First-principles data

With r²SCAN on r²SCAN+rVV10 geometries, we obtain for a surface Ru atom (bonded to H and 9 Ru, and to Si of the adsorbate; 0.1 Å above the adsorbate-free surface's top heavy atom; one of 2 alike) beside reacted SiH2I2 (split into Si (on Ru), 2 × H (on Ru) and 2 × I (on Ru)) on bare Ru(0001) slab (adsorption density 0.99 nm⁻²) (remark: other products may be lower) a Bader atomic charge q(Ru) in the electronic ground state of -0.23 e and a Bader charge of Ru with the core hole (hole charge included) of -0.48 e.